Task: estimate the PBEsol on r2SCAN geometries result for Li solute in IrO$_{2}$ (iridium oxide) in P4$_{2}$/mnm, no. 136 (element-rich limits at μ$_{i}$ = μ$_{i}$(pure element) or where a vacancy formation energy reaches zero, other compounds neglected) (remark: not checked against measurements).
Answer: Ir-rich equilibrium activation enthalpy of interstitial diffusion, with its most stable site as the zero of energy 0.65 eV and O-rich equilibrium activation enthalpy of interstitial diffusion, with its most stable site as the zero of energy 3.31 eV

Task: estimate the HSE06 (partly with r2SCAN force constants) + T-matrix result for Nb on Ge's site in diamond-cubic Ge in Fd-3m (charge +1, Nb relaxed off the site, like an interstitial beside a vacancy) (remark: not checked against measurements; rough, as its electronic state depends on the k-points; the force constants are rough).
Answer: ν$_{res}$, lowest resonant scattering frequency of phonons, sharp or broad, from phase shifts 1.8 THz

Q: What does PBEsol give for the Co impurity on the (111) surface of Rh (rhodium) in Fm$\bar{3}$m, no. 225 (Co adsorbed at a terrace fcc site, one atom every 8.0 Å along the step direction, unreconstructed stepped (332) surface with 12.3 Å wide terraces separated by close-packed, {111}-microfaceted B steps)?
A: The height relative to the unrelaxed terrace is 1.66 Å and the d$_{min}$(Co-Rh) is 2.33 Å.

Task: estimate the r2SCAN result for an O atom (bonded to 1 In and 3 Zn; 3.44 Å from the defect) at an O vacancy holding two H (charge +2; as one H on metal and a hydroxyl; the missing O was bonded to 2 In and 2 Zn; nearest metals Zn at 1.9 Å, In at 2.4 Å, Zn at 2.7 Å, In at 2.7 Å and Zn at 3.1 Å) in amorphous ternary oxide containing indium and zinc in a mole ratio of 1 to 2 (remark: such values missed their lab check; a learned potential made the glass).
Answer: C_Q(¹⁷O) -1.02 MHz and EFG asymmetry parameter η 0.69

Q: What does DD-PBE0 on HSE06 geometries give for the vacancy-hydrogen pair (V$_{\mathrm{O}}$–H$_{\mathrm{i}}$) in ZrSiO$_{4}$ (zirconium silicate) in I4$_{1}$/amd, no. 141 (charge -2, spin 1/2, about C1 symmetry, nucleus: Si with 3 O at 1.70 to 1.72 Å, 2.75 Å from the atom with the most spin) (remark: the isotropic part lacks core polarization)?
A: The ²⁹Si a$_{iso}$ is 60.9 MHz and the ²⁹Si anisotropic HFCC A$_{aniso}$ (A∥ = A$_{iso}$ + 2A_aniso) is -4.57 MHz.

Task: estimate the ωB97M-V/SMD//B3LYP-D4 result for the aqueous cleavage of the Ge-O bond of Ge(OGeH3)(OH)2-OGeH3 (a cluster model of GeO2) by acid hydrolysis with H3O⁺ (3 further explicit waters, etchant at 1 mol/L, associative path) (remark: this method missed its lab check; the change with temperature is unreliable; probably too high, as the hydronium must stay beside the bond).
Answer: activation free energy at 80 °C (largest rise from the reactants or any earlier minimum) 59.9 kJ/mol, base-10 logarithm of the per-bond Eyring rate in s⁻¹ at 80 °C and an etchant concentration of 1 mol L⁻¹ 4.0, activation free energy at 160 °C (largest rise from the reactants or any earlier minimum) 78.2 kJ/mol and base-10 logarithm of the per-bond Eyring rate in s⁻¹ at 160 °C and an etchant concentration of 1 mol L⁻¹ 3.5

Q: What does HSE06 give for the germanium-lithium pair (Ge$_{\mathrm{Ga}}$–Li$_{\mathrm{Ga}}$) in wurtzite gallium nitride in P6$_{3}$mc, no. 186 (most stable geometry for each charge state) (remark: not checked against measurements)?
A: The variation in defect formation energy with Fermi level at the top of the valence band, charge state +1, isotropic volume change of -1.5% is 39 meV, the variation in defect formation energy with Fermi level at the top of the valence band, charge state +1, isotropic volume change of +1.5% is -49 meV, the E$_{form}$(ε$_{biax}$ = -2%) − E$_{form}$(ε$_{biax}$ = 0), (001) plane, q = +1, E$_{F}$ = E$_{V}$ is 165 meV, the E$_{form}$(ε$_{biax}$ = +2%) − E$_{form}$(ε$_{biax}$ = 0), (001) plane, q = +1, E$_{F}$ = E$_{V}$ is -100 meV, the strain-induced shift in formation energy for the lowest-energy defect orientation, uniaxial stress along [100], -1% strain, q = +1, E$_{F}$ = E$_{VBM}$ is 42 meV and the strain-induced shift in formation energy for the lowest-energy defect orientation, uniaxial stress along [100], +1% strain, q = +1, E$_{F}$ = E$_{VBM}$ is -17 meV.

Q: What does HSE06-D3//r2SCAN+rVV10 give for ClF$_{3}$ on F-functionalized α-cristobalite SiO$_{2}$(101) (4.9 F per nm²) (molecular adsorption, coverage 0.61 nm⁻²) (remark: not checked against measurements)?
A: The adsorption energy (negative if bound) is -0.24 eV.

Q: What does r2SCAN give for indium diffusion by exchange with a vacancy in RhAl (rhodium aluminide) in Pm$\bar{3}$m, no. 221 (Rh sublattice, paired with V_Rh, rich limits at the elemental references or the onset of spontaneous vacancy formation, other compounds not considered) (remark: this method missed its lab check; may not be converged with the cell's size; an upper bound; diffusion in real samples may be far faster)?
A: The activation energy of diffusion with equilibrium vacancies, Rh-rich is 5.00 eV and the activation energy of diffusion with equilibrium vacancies, Al-rich is 3.22 eV.

Task: estimate the HSEsol result for Y on Hf's site next to interstitial H in monoclinic HfO2 in P21/c (in its lowest form at each charge) (remark: not checked against measurements).
Answer: (1+/0) charge transition level above the VBM 0.24 eV, dε(+1/0)/dP, referenced to the VBM 8 meV/GPa and pressure coefficient of E$_{C}$ − ε(+1/0) 3 meV/GPa

Q: What does DD-r2SCAN give for substitutional titanium on the boron site in c-boron arsenide (most stable geometry for each charge state) (remark: not checked against measurements)?
A: The relaxation volume in charge state -1 with the Fermi level at the valence band maximum is 20.8 Å³, the Ω$_{rel}$ for q = -1 with E$_{F}$ at the conduction-band minimum is 21.8 Å³, the ∂E^f/∂ε$_{biax}$, (001) plane, tensile ε > 0, q = -1, E$_{F}$ = VBM is -290 meV/% and the strain coefficient of the formation energy for uniaxial stress along [110], tension positive, charge state q = -1, E$_{F}$ = VBM is -142 meV/%.

Task: estimate the LAK on r2SCAN geometries result for an O atom (bonded to 3 Ga; 3.16 Å from the defect) at an O vacancy with one H 2.2 Å away (charge -1; as H on metal; the missing O was bonded to 3 Ga; the metals nearest to the vacant site are Ga at 1.6 Å, Ga at 1.6 Å, Ga at 2.5 Å, Ga at 3.2 Å and Ga at 3.3 Å) in amorphous In-Ga-Zn oxide (In:Ga:Zn = 1:3:2) (remark: such values missed their lab check; a learned potential made the glass; metals trap two of the electrons, and in HSE06 such forms are almost never as stable as charge +1).
Answer: C_Q(¹⁷O) 4.27 MHz

Task: estimate the PBEsol result for a single copper adatom on aluminum (111) subjected to 3% in-plane biaxial compression (remark: the same calculation in r2SCAN+rVV10 missed its lab check on metal adatoms).
Answer: adatom adsorption energy, E$_{ads}$ = E(slab+atom) − E(slab) − E(atom) -2.992 eV

Q: What does r2SCAN+rVV10 on rescaled r2SCAN geometries give for C trapped at a vacancy of B in HfB2 in P6/mmm (C next to 3 B, including the vacancy's formation, C taken from CH4 with release of H2, removed B referred to the pure element) (remark: not checked against measurements)?
A: The solution energy without ZPE correction is 3.28 eV and the dissolution energy with r2SCAN zero-point correction is 2.71 eV.

Task: estimate the ωB97X-D3(BJ) result for the formation of CoH(CH$_{3}$)Cl$_{2}$ from CoCl$_{2}$ and CH$_{4}$ by gas-phase oxidative addition.
Answer: entropy of activation at 298 K and 1 bar (doublet pathway, from separated reactants) -123.7 J/(mol K) and zero-point energy correction to the activation enthalpy from separated reactants (doublet pathway) -5.3 kJ/mol

Q: What does r2SCAN give for an O atom (bonded to 1 Ga and 3 Zn; 2.76 Å from the defect) at an O vacancy with one H 2.4 Å away (charge -1; as H on metal; the missing O was bonded to 4 Zn; the metals nearest to the vacant site are Zn at 1.6 Å, Zn at 1.6 Å, Zn at 1.8 Å, Zn at 2.3 Å and Zn at 3.2 Å) in amorphous Ga-Zn oxide (Ga:Zn = 1:5) (remark: not checked against measurements; a learned potential made the glass; the structure isn't a minimum in HSE06; it may ionize in a larger cell; metals trap two of the electrons, and in HSE06 such forms are almost never as stable as charge +1; without the cell's charged background, about 0.2 eV higher per unit of positive charge; with the core hole its sign may differ)?
A: The initial-state O 1s binding energy relative to the average for oxygen in the defect-free film is -0.13 eV and the initial-state O 1s core-level shift (CLS) from the same atom's binding energy in the pristine structure is -0.35 eV.